Computed values

Task: estimate the transition-state theory on rev-vdW-DF2//r2SCAN+rVV10 (no better than guessing on published processes) result for the initial uptake of MoO2Cl2 after the inhibitor acetylacetone (enol) (100 Pa; a full layer wherever it stays) on clean Mo(110) versus hydroxylated monoclinic ZrO2(-111) with bridging OH at 4.5 per nm² (precursor pressure of 10 Pa) (remark: this method missed its lab check on sticking probabilities; first steps on ideal surfaces, not a film's selectivity; the limits are for a further step that takes 1 s or no time; this approach missed its lab check on selectivity; uptake on Mo(110) is rough; uptake on ZrO2 may be too low).
Answer: lower limit of log10 of the uptake rate on Mo(110) over that on ZrO2 (250 °C) 3.1, lower limit of log10 of the uptake rate on Mo(110) over that on ZrO2 (550 °C) 0.6, upper limit of log10 of the uptake rate on Mo(110) over that on ZrO2 (250 °C) 4.3 and upper limit of log10 of the uptake rate on Mo(110) over that on ZrO2 (550 °C) 3.0